Formula & Space group & System & Theory & Remark & Result \\
\hline
Y2Pt2In & P4/mbm, #127 & (001) biaxial strain, ε_∥ = +3%, ε_⊥ = 0 & DFT-r2SCAN & - & ⟨d_NN⟩ 2.963 Å; shortest center-to-vertex distance in the Y coordination polyhedron 2.921 Å; longest Y bond length in the first coordination shell 3.018 Å \\
AuInSTe & R3m, #160 & - & DFT-r2SCAN & doubtful: two programs disagree under PBEsol & ⟨d_NN⟩ 2.637 Å; c-axis lattice parameter 20.76 Å \\
Ir2PbB2 & I4/mmm, #139 & lattice fixed to that of Ir2GaB2 & DFT-r2SCAN & - & ⟨d_NN⟩ 2.205 Å; Pb-site bond length averaged over the 8 nearest neighbours 2.720 Å \\
SrGa2As2 & P63/mmc & on the lattice of SrGa2P2 & DFT-r2SCAN & - & ⟨d_NN⟩ 2.550 Å; As-site bond length averaged over the 3 nearest neighbours 2.465 Å \\
PbGe3O8 & C2/m, #12 & uniaxially strained by +1.6% along [010], zero transverse strain & DFT-r2SCAN & - & ⟨d_NN⟩ 1.925 Å; shortest center-to-vertex distance in the Pb coordination polyhedron 2.134 Å; longest Pb bond length in the first coordination shell 2.146 Å \\
CoNiP & P4/nmm, #129 & (100) biaxial strain, ε_∥ = +3%, ε_⊥ = 0 & DFT-r2SCAN & - & ⟨d_NN⟩ 2.183 Å; shortest center-to-vertex distance in the Ni coordination polyhedron 2.272 Å; longest Ni bond length in the first coordination shell 2.409 Å \\
PdSe2 & P2_1/c, #14 & (010) biaxial strain, ε_∥ = -3%, ε_⊥ = 0 & rVV10 & - & ⟨d_NN⟩ 2.460 Å; shortest center-to-vertex distance in the Pd coordination polyhedron 2.484 Å; longest Pd bond length in the first coordination shell 2.516 Å \\
Pb3In2O5Se & P4/mmm, #123 & lattice fixed to that of Ba3In2O5Se & DFT-PBEsol & - & ⟨d_NN⟩ 2.413 Å; Pb-site bond distance averaged over the first neighbor shell 2.930 Å \\
TmCsTe2 & R-3m, #166 & lattice fixed to that of TmTlTe2 & DFT-PBEsol & - & ⟨d_NN⟩ 3.082 Å; Cs-site bond length averaged over the 6 nearest neighbours 3.468 Å \\
LuI3 & P6_3/m, #176 & +3.6% [0001]/[11-20] shear strain & HSE06+D3 & - & ⟨d_NN⟩ 2.999 Å; shortest center-to-vertex distance in the I coordination polyhedron 2.997 Å; longest I bond length in the first coordination shell 3.013 Å \\
YZr2Rh4Zn & R-3m, #166 & lattice fixed to that of ScZr2Rh4Zn & DFT-r2SCAN & - & ⟨d_NN⟩ 2.661 Å; Y-site bond length averaged over the 8 nearest neighbours 2.787 Å \\
Ta4NbMo5 & P4/mmm, #123 & +2.25% [100]/[001] shear strain & DFT-r2SCAN & - & ⟨d_NN⟩ 2.766 Å; shortest center-to-vertex distance in the Nb coordination polyhedron 2.763 Å; longest Nb bond length in the first coordination shell 2.809 Å \\
Fe5Co2Pt & R3m, #160 & lattice fixed to that of Fe5Co2Ni & DFT-r2SCAN & - & ⟨d_NN⟩ 2.380 Å; Pt-site bond length averaged over the 8 nearest neighbours 2.503 Å \\
Co3N & P6_322, #182 & (11-20) biaxial strain, ε_∥ = -1.5%, ε_⊥ = 0 & DFT-PBEsol & - & ⟨d_NN⟩ 1.829 Å; shortest center-to-vertex distance in the Co coordination polyhedron 1.829 Å; longest Co bond length in the first coordination shell 1.837 Å \\
HfFeNi6 & P4/mmm, #123 & uniaxially strained by +2% along [001], zero transverse strain & DFT-PBEsol & - & ⟨d_NN⟩ 2.490 Å; shortest center-to-vertex distance in the Hf coordination polyhedron 2.549 Å; longest Hf bond length in the first coordination shell 2.610 Å \\
La3In2Ga & P-3m1, #164 & (11-20) biaxial strain, ε_∥ = +1.6%, ε_⊥ = 0 & DFT-r2SCAN & - & ⟨d_NN⟩ 3.360 Å; shortest center-to-vertex distance in the In coordination polyhedron 3.369 Å; longest In bond length in the first coordination shell 3.999 Å \\
Mn2Pt5Co & P3m1, #156 & (0001) biaxial strain, ε_∥ = +3%, ε_⊥ = 0 & DFT-PBEsol & - & ⟨d_NN⟩ 2.640 Å; shortest center-to-vertex distance in the Co coordination polyhedron 2.526 Å; longest Co bond length in the first coordination shell 2.815 Å \\
K5Br4I & C2/m, #12 & lattice fixed to that of Tl5Br4I & DFT-r2SCAN & - & ⟨d_NN⟩ 3.323 Å; K-site bond length averaged over the 6 nearest neighbours 3.377 Å \\
MoPt2 & Immm, #71 & (010) biaxial strain, ε_∥ = +2%, ε_⊥ = 0 & DFT-r2SCAN & - & ⟨d_NN⟩ 2.765 Å; shortest center-to-vertex distance in the Mo coordination polyhedron 2.790 Å; longest Mo bond length in the first coordination shell 2.860 Å \\
ScAu2O4 & I4_1/a, #88 & lattice fixed to that of ScCu2O4 & DFT-r2SCAN & - & ⟨d_NN⟩ 2.022 Å; Au-site bond length averaged over the 4 nearest neighbours 2.012 Å \\
Ti2TaS2Se4 & P3m1, #156 & lattice fixed to that of Ti2VS2Se4 & r2SCAN+D3(BJ) & - & ⟨d_NN⟩ 2.519 Å; Ta-site bond length averaged over the 6 nearest neighbours 2.482 Å \\
Cu3In2 & P-3m1, #164 & lattice fixed to that of Ni3In2 & DFT-r2SCAN & - & ⟨d_NN⟩ 2.510 Å; Cu-site bond distance averaged over the first neighbor shell 2.597 Å \\
ScGaAlN3 & P3m1, #156 & +5.4% [0001]/[11-20] shear strain & DFT-PBEsol & - & ⟨d_NN⟩ 2.063 Å; shortest center-to-vertex distance in the Sc coordination polyhedron 2.150 Å; longest Sc bond length in the first coordination shell 2.221 Å \\
Y3C2 & R-3m, #166 & (11-20) biaxial strain, ε_∥ = +1.6%, ε_⊥ = 0 & DFT-r2SCAN & - & ⟨d_NN⟩ 2.441 Å; shortest center-to-vertex distance in the C coordination polyhedron 2.391 Å; longest C bond length in the first coordination shell 2.676 Å \\